| Formula | Symmetry | Theory | Mean free path of electrons at 300 K in r2SCAN [nm] |
|---|---|---|---|
| L10 PtHg | - | phonons alone in r2SCAN, at 300 K | 28.2 |
| Lu3GaSe2 | I4/mmm, #139 | phonons alone in r2SCAN, at 300 K | 8.4 |
| Mg2Rh2B | Immm | phonons alone in r2SCAN, at 300 K | 27.0 |
| Ta5B12 | R-3m, #166 | phonons alone in r2SCAN, at 300 K | 19.1 |
| ScHf2N3 | P-3m1, #164 | phonons alone in r2SCAN, at 300 K | 7.0 |
| Li2PdGa | F-43m, #216 | phonons alone in r2SCAN, at 300 K | 9.9 |
| Zr9O2N4 | P-3c1 | phonons alone in r2SCAN, at 300 K | 3.9 |
| V2Mo | P-3m1, #164 | phonons alone in r2SCAN, at 300 K | 4.3 |
| Hf6O | P-31c | phonons alone in r2SCAN, at 300 K | 4.8 |
| Ti8N7 | Fm-3m, #225 | phonons alone in r2SCAN, at 300 K | 2.2 |
| ScMgCu2 | Fm-3m, #225 | phonons alone in r2SCAN, at 300 K | 7.2 |
| Li2PtAg2 | R-3m | phonons alone in r2SCAN, at 300 K | 26.9 |
| Li6Pd5As | C2/m | phonons alone in r2SCAN, at 300 K | 19.8 |
| HfBi | P4/nmm, #129 | phonons alone in r2SCAN, at 300 K | 6.1 |
| TbNiAl2 | Cmcm, #63 | phonons alone in r2SCAN, at 300 K | 8.5 |
| YPt3B | P4mm | phonons alone in r2SCAN, at 300 K | 26.2 |
| LiZr3N4 | I4/mmm | phonons alone in r2SCAN, at 300 K | 8.6 |
| HfTi3B4C2 | R3m | phonons alone in r2SCAN, at 300 K | 37.5 |
| Zr3B4C | R-3m, #166 | phonons alone in r2SCAN, at 300 K | 36.5 |
| half-Heusler MgCuSb | F-43m, #216 | phonons alone in r2SCAN, at 300 K | 27.4 |
| HfZnGa2 | I4/mmm | phonons alone in r2SCAN, at 300 K | 9.5 |
| YSc7O4 | R3m | phonons alone in r2SCAN, at 300 K | 4.7 |
| Ti6Si2B | P-62m, #189 | phonons alone in r2SCAN, at 300 K | 6.6 |
| Ni4Be4P | R3m, #160 | phonons alone in r2SCAN, at 300 K | 11.2 |
| LiPdGa2 | Fm-3m, #225 | phonons alone in r2SCAN, at 300 K | 11.1 |
| CaAg5Cd | I-4m2 | phonons alone in r2SCAN, at 300 K | 18.9 |
| GeAsTe3 | P2_1/m, #11 | phonons alone in r2SCAN, at 300 K | 2.7 |
| Ni3GaTe2 | P6_3/mmc, #194 | phonons alone in r2SCAN, at 300 K | 7.1 |
| V5W5Si6 | Cm | phonons alone in r2SCAN, at 300 K | 1.8 |
| Hf5ReOs4 | R-3m, #166 | phonons alone in r2SCAN, at 300 K | 57.8 |
| ScNiZn | Cmcm, #63 | phonons alone in r2SCAN, at 300 K | 7.4 |
| DyAlB4 | Cmmm | phonons alone in r2SCAN, at 300 K | 24.0 |